PBEsol on r²SCAN geometries run on Pd on W's site in amorphous Ru46W28N26, mean over sites (remark: not checked against measurements; a learned potential made the glass; only 2 sites gave a value) finished: substitution energy relative to bulk Pd and bulk W = 1.40 eV
r²SCAN run on Li substituting for Ni in amorphous Ni₅₅W₄₅, mean over sites (remark: not checked against measurements; a learned potential made the glass) finished: substitution energy relative to bulk Li and bulk Ni = 0.86 eV
BEEF-vdW on rescaled rev-vdW-DF2 geometries run on Zr in place of one W atom 5.1 Å below the Si-terminated tetragonal WSi2(112) surface (remark: the same calculation in rev-vdW-DF2 missed its lab check on pure metals) finished: substitution energy of Zr for W relative to bulk Zr and bulk W = 0.41 eV
rev-vdW-DF2 run on single Zr_Co substitutional defect in the first atomic layer of ferromagnetic Co(0001) (remark: this method missed its lab check on pure metals) finished: Zr_Co defect formation energy (μ_Zr from solid Zr, μ_Co from ferromagnetic bulk Co) = -0.85 eV, segregation energy relative to the equivalent site 4.0 Å below the surface (negative if this site is favored) = -1.14 eV